Calculated properties

According to r2SCAN, MgGaAlSeS2Te (space group P1) has a calculated E_gap of 2.55 eV.